Dilute zirconium at the niobium position in Nb3B3C [Cmcm, orthorhombic] was studied in r²SCAN, where its heat of solution at saturation equals 0.26 eV and its change of volume equals 3.3 Å³ per solute atom.

Within DD-RSH-CAM, interstitial H in CsBiF6 [R-3] is found to have a transition level above valence band (+1/0) of 6.11 eV, a transition level below conduction band (+1/0) of 2.95 eV, a transition level above valence band (0/-1) of 7.06 eV and a transition level below conduction band (0/-1) of 2.01 eV.

Within r²SCAN, a Ga4Mn(110) slab [Im-3m, cubic] (terminated by a half layer of Ga over MnGa2) is found to have a work function of 3.9 eV.

Within HSE, a SnCa2Se3(10-11) slab [P-3m1, trigonal] (terminated by a half layer of Sn over Se, from the bulk band edges) is found to have an ionization potential of 4.3 eV.

A random alloy of Ba0.238Pb0.762TiO3 [P4mm] was studied in r²SCAN, where its mean nearest neighbour distances (Ba–O) equals 2.77 Å and its mean nearest neighbour distances (Pb–O) equals 2.65 Å.

a Ga7InSb8(110) slab [F-43m, cubic] (terminated by InGa3Sb4 over Ga4Sb4, from the bulk band edges) was studied in HSE, where its electron affinity equals 4.1 eV.

Within r2SCAN with HSE06 band edges, aluminum at the germanium position in CdGeAsP [I212121, orthorhombic] is found to have a transition level above valence band (0/-1) of 0.02 eV and a transition level below conduction band (0/-1) of 1.03 eV.

Within r2SCAN+U, a Mn2Ca3Si3O12(110) slab [I41/a, tetragonal] (terminated by a half layer of O over 3 O, from the bulk band edges) is found to have an electron affinity of 4.4 eV.

Within r²SCAN, a self-trapped hole polaron in HfS2 [Fd-3m, cubic] (remark: no self-trapped carrier was found) is found to have a trapping energy of 0.00 eV.

Within r2SCAN+rVV10 with HSE06 band edges, lanthanum at the strontium position in AlGaSr2Se5 [Cmc21, orthorhombic] (site 4a at 0 0.12 0.38) is found to have a transition level above valence band (+1/0) of 2.24 eV and a transition level below conduction band (+1/0) of 0.03 eV.

Within r²SCAN, the (010) surface of brannerite-type CuV2O6 [C2/m] (ending in CuV2O6 over CuV2O6, from the bulk band edges) is found to have an electron affinity of 5.9 eV.

La vacancy in H-LaBO3 [P21/m] (in the growth that favours it most) was studied in r2SCAN with HSE06 band edges (remark: further charges may be stable), where its formation energy with Fermi level at valence band top (charge +3) equals 6.15 eV, its formation energy with Fermi level at valence band top (charge +1) equals 5.50 eV, its formation energy with Fermi level at valence band top (charge -1) equals 7.19 eV, its formation energy with Fermi level at valence band top (charge -2) equals 8.15 eV and its formation energy with Fermi level at valence band top (charge -3) equals 10.06 eV.

Fluorine at the oxygen position in AgIrS2O8 [C2/m, monoclinic] (site 4i at 0.29 0 0.89) was studied in HSE, where its transition level above valence band (+1/-1) equals 1.66 eV and its transition level below conduction band (+1/-1) equals 1.96 eV.

a Ga2Ca(10-10) slab [P63/mmc, hexagonal] (terminated by a half layer of Ca over Ga) was studied in r²SCAN, where its work function equals 3.1 eV.

a MnCs4As2S8(001) slab [P-1, triclinic] (terminated by Cs over MnS, from the bulk band edges) was studied in r2SCAN+rVV10, where its ionization potential equals 3.9 eV.

Within r²SCAN, Ba2MgSi2O7 [C2/c] is found to have a calculated least direct gap of 5.37 eV.